Calculations on a neutral O vacancy defect (VO) in La₃CrWO₆S₃ in P6₃/m, hexagonal (O-rich) with r2SCAN yield a ΔEf of 5.32 eV.
With r2SCAN, we obtain for a neutral C vacancy defect (VC) in Zr₃AlC₂ MAX phase (C-rich) a ΔEf of 2.93 eV.
With r2SCAN, we obtain for a neutral In vacancy in bixbyite In2O3 in Ia-3 (site 24d at 0.28 0 0.25, In-rich) a ΔEf of 8.54 eV.
With r2SCAN, we obtain for a neutral O vacancy defect (VO) in β-Li₃PO₄ (site 2a at 0 0.82 0.83, O-rich) a ΔEf of 5.42 eV.
Calculations on a neutral S vacancy defect (VS) in Ta₁₄AuS₂ in R3̄, rhombohedral (S-rich) with r2SCAN yield a ΔEf of 3.30 eV.
Calculations on a neutral Ni vacancy defect (VNi) in NiPt₃ in P4/mmm, tetragonal (Ni-rich) with r2SCAN yield a ΔEf of 1.43 eV.
With r2SCAN, we obtain for a neutral Ag vacancy in AgHg2AlS4 in I-42m (Ag-rich) a ΔEf of 1.12 eV.
With r2SCAN, we obtain for a neutral Sc vacancy defect (VSc) in Sc₂S₃ in Fddd, orthorhombic (site 16g at 0.12 0.12 0.04, Sc-rich) a ΔEf of 8.29 eV.
Calculations on a neutral Ca vacancy in CaPdSn in Pnma (Ca-rich) with r2SCAN yield a ΔEf of 2.79 eV.
With r2SCAN, we obtain for a neutral Te vacancy in LaYCu2O2Te2 in P4mm (site 1a at 0 0 0.44, Te-rich) a ΔEf of 2.06 eV.
Calculations on a neutral Os vacancy defect (VOs) in ZrOsP in P6̄2m, hexagonal (Os-rich) with r2SCAN yield a ΔEf of 0.42 eV.
With r2SCAN, we obtain for a neutral Al vacancy defect (VAl) in Ti₂AlN in P6₃/mmc, hexagonal (Al-rich) a ΔEf of 3.27 eV.
Calculations on a neutral O vacancy defect (VO) in W₃O₈ in Pbam, orthorhombic (site 4g at 0.11 0.99 0, O-rich) with r²SCAN+U yield a ΔEf of 5.07 eV.
With r2SCAN, we obtain for a neutral Ti vacancy defect (VTi) in ilmenite-type ZnTiO₃ in R3̄, rhombohedral (Ti-rich) a ΔEf of 13.56 eV.
With r2SCAN, we obtain for a neutral Si vacancy defect (VSi) in Si₃C in P4̄m2, tetragonal (site 1a at 0 0 0, Si-rich) a ΔEf of -0.44 eV.
With r2SCAN, we obtain for a neutral N vacancy defect (VN) in wurtzite-derived Zn₂PN₃ (site 8b at 0.14 0.2 0.4, N-rich) a ΔEf of 3.71 eV.